First-principles data

Task: estimate the GW (G0W0@r2SCAN) result for Hg₄AuAg₃S₄ (No. 2).
Answer: calculated energy gap 1.51 eV

Task: estimate the rVV10 result for Ga₃SeS₂ (No. 8).
Answer: calculated energy gap 0.73 eV

Q: What does MVS give for a (110) film of TiMoC (about 8 Å thick)?
A: The calculated energy gap is 0.00 eV.

Task: estimate the PBEsol result for a slab model of the (110) surface of PtTa (film thickness ca. 9 Å, Miller–Bravais indices {11-22} in the hexagonal parent, Cu substitution at the outermost Pt positions).
Answer: calculated energy gap 0.00 eV